First-principles data

At the HSE06 on r²SCAN geometries level, a Ga atom (bonded to 4 O; 3.66 Å from the defect) at an O vacancy with one H 3.9 Å away (charge -1; as H on metal; the missing O was bonded to 1 Ga and 3 Zn; the metals nearest to the vacant site are Ga at 1.6 Å, Zn at 1.6 Å, Ga at 2.0 Å, Ga at 3.2 Å and Ga at 3.3 Å) in amorphous InGaZnO_x (In/Ga/Zn molar ratio 1/3/2) (remark: such values missed their lab check; a learned potential made the glass; it may ionize in a larger cell; metals trap two of the electrons, and in HSE06 such forms are almost never as stable as charge +1) shows a NQCC C_Q for Ga-71 of 14.6 MHz. According to r²SCAN with HSE06 band edges, B_La in A-La2O3 (with the pure elements as reservoirs) (remark: not checked against measurements) has a defect formation energy with EF halfway between the VBM and CBM of 4.07 eV and a q minimizing the formation energy E_f(q) at EF = Eg/2 above the VBM of 0.00 e. At the r²SCAN+rVV10//rev-vdW-DF2 level, the elementary step Al(CH3)2Cl* → Al(CH3)2* + Cl* on the Cl-precovered (10.0 per nm²) Al-terminated Al3Ti(110) surface (1.4 nm² cell) (remark: the same calculation in rev-vdW-DF2 missed its lab check on clean surfaces' barriers; the surface itself rearranges; counts from the reactant's rearranged layer; may include a further rebuilding of the surface; the clean surface's value is doubtful) shows a transition-state energy relative to that on the clean surface, both referenced to the gas phase of 3.84 eV. At the optB88-vdW//rev-vdW-DF2 level, the decomposition of surface-bound PtI2 to surface-bound PtI and iodine adatom on Pt(111) (remark: the same calculation in rev-vdW-DF2 missed its lab check) shows a barrier height from the adsorbed reactant to the transition state of 0.29 eV. According to LAK on r²SCAN geometries, ZnTe:In (F-43m, N_In = 2.8×10²⁰ cm⁻³, 1.56% of Zn sites) (periodic array of neutral dopants, at the undoped r2SCAN+rVV10 lattice, no spin-orbit coupling) (remark: not checked against measurements) has a minority-spin energy shift of the lowest split CBM component (doped minus undoped) of -0.058 eV, a spectral weight of the lowest level of the split conduction band edge (minority spin) of 68 %, a doping-induced conduction-band-edge shift ΔEc for the second-lowest split component (minority spin) of 0.071 eV and a minority-spin spectral weight of the second-lowest level of the split conduction band edge of 31 %. According to r²SCAN+rVV10 on rev-vdW-DF2 geometries, an ordered monolayer of the carboxylic acid C12H22O2 (R-COOH → RCOO* + H*, R = undec-10-enyl, H* on a surface anion) on ZrO2(-111) (monoclinic, clean surface) (2.25 molecules per nm², 1 per cell) (remark: not checked against measurements) has an average reaction energy per adsorbate (uncoated surface and gas as reference, negative = favourable) of -3.37 eV. According to PBEsol on r²SCAN geometries, Ti_Al in NbAl3 (I4/mmm, #139) (the lowest of the inequivalent sites) (remark: not checked against measurements) has a solution energy of Ti relative to bulk Ti and bulk Al of 0.52 eV. According to PBEsol, rocksalt-structured ZnO with 8.33% of its cation sites taken by Na and 8.33% by Al (stress-free, one quasi-random Zn40Na4Al4O48 cell) (remark: not checked against measurements) has an a lattice parameter of 4.264 Å. According to r²SCAN, the fluorine-oxygen complex with each atom occupying its own nickel vacancy in an off-centre position in NiAl (Pm-3m, #221) (CsCl type structure, 108-site supercell, 2.39 Å apart, on lattice sites 4.05 Å apart, sharing 2 host neighbours, F beside 2 Al, O beside 4 Al and 1 Ni) has a change in total relaxation volume on association of the two defects of 0.7 Å^3, a largest displacement among the host lattice atoms of 0.39 Å, a net Bader charge of fluorine of -0.99 e, a shortest F-Al interatomic distance of 1.89 Å, a F off-site displacement of 0.86 Å and a net Bader charge of oxygen of -1.69 e. At the r²SCAN level, the (1 1 1) surface of TiO2 (P42/mnm, #136) (rutile-type structure, 15.3 Å slab, with a stepped cut in a cell of 5.46 × 10.69 Å at 102°) (remark: may depend on the slab's thickness; the clean faces are a reconstruction, which may need heat to form; on a k-mesh that may miss the band edges) shows a theoretical slab band gap including surface states of 2.51 eV. At the r²SCAN level, an In atom (bonded to 5 O and 1 H; to 5 O without the defect; 1.85 Å from the defect) at an O vacancy holding two H (charge 0; as two H on metals; the missing O was bonded to 2 In, 1 Ga and 1 Zn; nearest metals Zn at 1.7 Å, Ga at 2.0 Å, In at 2.8 Å, In at 2.8 Å and In at 3.2 Å) in amorphous InGaZnO_x (In/Ga/Zn molar ratio 3/2/1) (remark: such values missed their lab check, which had only other elements; a learned potential made the glass; includes a lasting rearrangement of the glass) shows a quadrupole coupling constant C_Q of ¹¹⁵In of -213 MHz and a quadrupole asymmetry parameter η of 0.60. According to r²SCAN+rVV10, a shorted thin-film capacitor of wurtzite-structured Al0.67Sc0.33N(0001) with Ti-terminated TiN(111) as top and bottom electrodes (8 cation planes thick, ordered alloy with zigzag chains of the rarer cation, rock-salt TiN strained to fit the film, single domain, with Al in place of the metal of the electrode's first plane at its top interface, polarized away from the top interface, planes counted from the interface that the polarization points away from) (remark: not checked against measurements; the electrode is strained by up to 5.6%; an interface reacted) has a local cation–anion polar displacement normal to the interface at cation plane 7 of 0.52 Å and a local cation–anion polar displacement normal to the interface at cation plane 8 of 0.56 Å. According to LAK with a full core hole on r²SCAN geometries, an O atom (neighbours Ga at 1.84 Å (which has 5 O), In at 2.09 Å (5 O), In at 2.17 Å (6 O)) in amorphous InGaZnO_x (In/Ga/Zn molar ratio 4/1/1) (defect-free, quenched sample 6, 1 eV broadening, energy scale calibrated to ZnO's measured peak) (remark: not checked against measurements; a learned potential made the glass) has an O K-edge XAS peak cross-section (1st of 2 peaks) of 1.21 Mb and a peak absorption cross section at the oxygen K edge (2nd peak out of 2) of 0.70 Mb. According to LAK on r²SCAN geometries, an O atom (bonded to 3 Ga; 3.21 Å from the defect) at an O vacancy with one H 4.0 Å away (charge +1; as H on metal; the missing O was bonded to 3 Ga; the metals nearest to the vacant site are Ga at 1.7 Å, Ga at 2.1 Å, Ga at 2.4 Å, Ga at 3.0 Å and Ga at 3.4 Å) in gallium zinc oxide (amorphous, 5 Ga per 1 Zn) (remark: such values missed their lab check; a learned potential made the glass; includes a lasting rearrangement of the glass) has a NQCC C_Q for ¹⁷O of 3.96 MHz. At the r²SCAN+rVV10 level, α-quartz SiO2(10-10) with 7.6 vicinal silanols per nm², after adsorbing 4.6 HF per nm² (1.31 nm² cell) shows a mean Bader charge before modification of surface Si bonded to 1 F of the added atoms of 3.36 e, a mean atoms-in-molecules (AIM) Bader charge after the modification for surface Si having 1 added F in its coordination shell of 3.37 e, an initial mean bond distance to back-bonded O neighbours, intact bonds, for surface Si that takes up 1 added F of 1.616 Å and a mean bond distance from surface Si carrying 1 added F to its back-bonded O neighbours, intact bonds, after modification of 1.606 Å. According to PBEsol, randomly placed interstitial O atoms in Co2Si (Pnma) (12.0 per 100 lattice sites, begun with parallel moments) has a shortest O–O distance of 3.51 Å, a minimum O–Si nearest-neighbor distance of 1.75 Å, a minimum O–Co nearest-neighbor distance of 1.97 Å, a shortest Si–Si distance of 2.86 Å, a minimum Si–Co nearest-neighbor distance of 2.15 Å and a shortest Co–Co distance of 2.36 Å.